LAK run on Ge1 Si2 (P3m1, trigonal), neutral Ge-site vacancy (V_{Ge}) (site 3 of 4), germanium-rich, 48 atoms/cell (remark: doubtful: it includes the strain energy of another functional's geometry) finished: defect formation energy = 3.91 eV
optB86b-vdW run on Ga1 In1 N2 (P-4m2, tetragonal), neutral In-site vacancy (V_{In}), 32-atom cell, μi = μi(pure element) (remark: doubtful: it includes the strain energy of another functional's geometry) finished: defect formation energy = 5.77 eV
SevenNet-l3i5 (machine-learned potential) run on cubic BSb, neutral Cu in an interstitial position (Cu_{i}), boron-rich, 32 atoms/cell finished: defect formation energy = 1.02 eV
MACE-MPA-0+D3(BJ) (machine-learned potential) run on Mg1 O2 Zn1 (P-3m1, trigonal), neutral Mg on the Zn site (Mg_{Zn}) (site 1 of 2), 48-atom cell, μi = μi(pure element) finished: defect formation energy = -3.01 eV
SCAN run on MgV2O6 (C2/m), neutral Mg-on-V antisite, 27-atom cell, from the pure elements (remark: doubtful: it includes the strain energy of another functional's geometry) finished: defect formation energy = 4.96 eV
MACE-MPA-0 (machine-learned potential) run on Al1 Ga2 In1 O6 (Cm, monoclinic), neutral In on the Ga site (In_{Ga}) (4-fold site), 30-atom cell, μi = μi(pure element) finished: defect formation energy = 1.66 eV
GGA-PBE run on Pb2 Se1 Te1 (R-3m, rhombohedral), neutral Te on the Se site (Te_{Se}), 32-atom cell, μi = μi(pure element) finished: defect formation energy = 0.38 eV
GGA-PBE run on Ba2 La1 O6 Ta1 (R-3, rhombohedral), neutral O-site vacancy (V_{O}), 40-atom cell, μi = μi(pure element) (remark: doubtful: it includes the strain energy of another functional's geometry) finished: defect formation energy = 6.33 eV
r²SCAN run on In5As2Sb3 (Cm), neutral As vacancy (site 1 of 2), 30-atom cell, from the pure elements (remark: doubtful) finished: defect formation energy = 2.56 eV
r²SCAN+D3(BJ) run on O7 Sc1 Si2 Y1 (C2, monoclinic), neutral Li in an interstitial position (Li_{i}), 33-atom cell, μi = μi(pure element) (remark: doubtful: it includes the strain energy of another functional's geometry) finished: defect formation energy = 1.37 eV
SCAN run on As2 Pb1 Pd2 (P4/nmm, tetragonal), neutral Pb-site vacancy (V_{Pb}), 30-atom cell, μi = μi(pure element) (remark: doubtful: it includes the strain energy of another functional's geometry) finished: defect formation energy = 0.99 eV
GGA-PBEsol run on C1 N2 Ti3 (P-3m1, trigonal), neutral Ti-site vacancy (V_{Ti}) (next to 6 N), 24-atom cell, μi = μi(pure element) finished: defect formation energy = 4.46 eV
GGA-PBE run on La3YO6 (P3m1), neutral O vacancy (site 5 of 6), 30-atom cell, from the pure elements finished: defect formation energy = 6.35 eV
PBE+D3(BJ) run on InGa3Te4 (P3m1), neutral Te vacancy (site 1 of 4), 32-atom cell, from the pure elements finished: defect formation energy = 1.74 eV
SevenNet-l3i5+D3(BJ) (machine-learned potential) run on Al1 In3 P4 (P-43m, cubic), neutral Al on the P site (Al_{P}), 32-atom cell, μi = μi(pure element) finished: defect formation energy = 2.24 eV
GGA-PBEsol run on SiGe (Iba2), neutral Si vacancy, 32-atom cell, Si-rich finished: defect formation energy = 1.19 eV
WC run on B4 Re1 Ru1 (P-6m2, hexagonal), neutral C in an interstitial position (C_{i}), 24-atom cell, μi = μi(pure element) (remark: doubtful: it includes the strain energy of another functional's geometry) finished: defect formation energy = 5.37 eV
MACE-MPA-0 (machine-learned potential) run on C2 Si1 Ta1 (P3m1, trigonal), neutral C on the Si site (C_{Si}) (site 1 of 2), biaxially strained by +1.5% in the (0001) plane (ordered-cell indices), supercell of 32 atoms, chemical potentials of the pure elements finished: defect formation energy = 4.65 eV
PBE+D3(BJ) run on C1 Ge3 (P3m1, trigonal), neutral Ge-site vacancy (V_{Ge}) (site 4 of 6), germanium-rich, 32 atoms/cell (remark: doubtful: it includes the strain energy of another functional's geometry) finished: defect formation energy = -0.77 eV
GGA-PBE run on Mg5 O8 Zn3 (P-1, triclinic), neutral Mg on the Zn site (Mg_{Zn}) (site 1 of 2), 32-atom cell, μi = μi(pure element) finished: defect formation energy = -2.89 eV
rev-vdW-DF2 run on Bi4 Ge1 Te7 (P-3m1, trigonal), neutral Ge interstitial (Ge_{i}), 36-atom cell, μi = μi(pure element) (remark: doubtful) finished: defect formation energy = 1.90 eV
GGA-PBEsol run on Ba1 S3 (P-42_1m, tetragonal), neutral Ba-site vacancy (V_{Ba}), sulfur-rich, 32 atoms/cell finished: defect formation energy = 1.59 eV
PBE+D4 run on Cd2 Hg1 S3 (P3m1, trigonal), neutral S-site vacancy (V_{S}) (site 4 of 6), 36-atom cell, μi = μi(pure element) (remark: doubtful: it includes the strain energy of another functional's geometry) finished: defect formation energy = 1.91 eV
AM05 run on Cs1 O2 (I4/mmm, tetragonal), neutral C in an interstitial position (C_{i}), Cs-rich chemical potentials, 24 atoms per supercell, biaxial ε∥ = -2% in (001) (remark: doubtful: it includes the strain energy of another functional's geometry) finished: defect formation energy = -4.31 eV
GGA-PBE run on half-Heusler YAuPb, neutral Y on the Pb site (Y_{Pb}), 24-atom cell, μi = μi(pure element) finished: defect formation energy = 1.15 eV
GGA-PBE run on Ge1 N8 Si5 (Pm, monoclinic), neutral N-site vacancy (V_{N}) (site 5 of 8), 28-atom cell, μi = μi(pure element) (remark: doubtful: it includes the strain energy of another functional's geometry) finished: defect formation energy = 5.46 eV
optB88-vdW run on Ga1 In1 S3 (R32, rhombohedral), neutral S interstitial (S_{i}), 30-atom cell, μi = μi(pure element) (remark: doubtful: it includes the strain energy of another functional's geometry) finished: defect formation energy = 1.25 eV
PBE+D3(BJ) run on TaMoSe4 (P-6m2), neutral Mo vacancy, 24-atom cell, from the pure elements finished: defect formation energy = 5.23 eV
PET-OMAD-S+D3(BJ) (machine-learned potential) run on Mo3 S8 W1 (Imm2, orthorhombic), neutral S-site vacancy (V_{S}) (site 2 of 4), 24-atom cell, μi = μi(pure element) finished: defect formation energy = 3.48 eV
GFN1-xTB (tight binding) run on Ge (R-3m, rhombohedral), neutral vacancy (V_{Ge}), (111) biaxial strain ε = +1.6%, 32-atom cell, relative to the pure elements finished: defect formation energy = 1.20 eV; vs experimental value: Ge (Fd-3m): vacancy formation energy 2.01 eV
r²SCAN run on InGaAlAs3 (Pm), neutral Al-on-Ga antisite (site 1 of 2), 24-atom cell, from the pure elements (remark: doubtful: it includes the strain energy of another functional's geometry) finished: defect formation energy = -0.37 eV
PBEsol+D3(BJ) run on Ga2AlPAs2 (P3m1), neutral Al vacancy, 24-atom cell, from the pure elements (remark: doubtful: it includes the strain energy of another functional's geometry) finished: defect formation energy = 3.69 eV